DFT results

Q: What does r²SCAN give for a Zn atom (bonded to 4 O; to 5 O without the defect; 2.30 Å from the defect) at an O vacancy holding two H (charge +2; as one H on metal and a hydroxyl; the missing O was bonded to 3 In and 1 Ga; nearest metals Ga at 1.8 Å, In at 2.3 Å, In at 2.5 Å, In at 2.5 Å and Ga at 3.6 Å) in a-In–Ga–Zn–O with cation ratio In:Ga:Zn = 2:1:2 (remark: such values missed their lab check; a learned potential made the glass)?
A: The ⁶⁷Zn quadrupolar coupling constant C_Q is -11.3 MHz and the η_Q is 0.77.

Task: estimate the LAK on r2SCAN geometries result for a Zn atom (bonded to 4 O; 3.85 Å from the defect) at interstitial H (charge +1; as a hydroxyl; nearest metals Zn at 2.4 Å, Zn at 2.5 Å, In at 2.7 Å, Ga at 2.7 Å and Zn at 2.8 Å) in melt-quenched amorphous InGaZnO4 (quench rate 3 K/ps) (remark: such values missed their lab check; a learned potential made the glass; includes a lasting rearrangement of the glass).
Answer: ⁶⁷Zn quadrupolar coupling constant C_Q 14.4 MHz